First-principles data

Within r2SCAN+SOC, p-type conduction in thorium oxide sulfide (ThOS) (space group P4/nmm, No. 129) is found to have a Seebeck coefficient at 300 K (doping 1e+18 per cm³) of 498 μV/K, a Seebeck coefficient at 300 K (doping 1e+19 per cm³) of 304 μV/K, a Seebeck coefficient at 300 K (doping 1e+20 per cm³) of 131 μV/K and a Seebeck coefficient at 300 K (doping 1e+21 per cm³) of 36 μV/K.